Calculated properties

Compound, Space group, System, Theory, Average DOS within approximately ±0.4 eV of the Fermi level [states/eV per atom], ΔE vs. the undeformed cell [meV per atom], Mean biaxial stress (tension positive) [GPa]
SnMoS2Se2, #156, "(0001)-plane biaxial strain: +1.5%, cell clamped out of plane", r2SCAN+rVV10, 0.170, 5.646, 2.792